At the r2SCAN ΔSCF on r2SCAN+rVV10 geometries level, a surface Hf atom (bonded to 5 O and N, and to O of the adsorbate; 1.2 Å below the adsorbate-free surface's top heavy atom) beside adsorbed atomic O on amino-functionalized (001) facet of monoclinic-phase HfO$_{2}$, carrying 3.8 NH$_{2}$ bridges and 3.8 OH bridges per nm² (coverage 0.95 × 10¹⁴ cm⁻²) (remark: its lab check passed, but had no case like this; the surface is metastable, as it has a lower form; at best metastable, as a reacted form is lower; a bond of the surface opens; less sure for a transition metal in a compound) shows a Hf 4f7/2 CLS relative to the substrate component of -0.34 eV, an initial-state part of BE(Hf 4f7/2) − BE(substrate Hf 4f7/2) of -0.56 eV and a final-state component of the Hf 4f7/2 CLS (referenced to the substrate line) of 0.22 eV.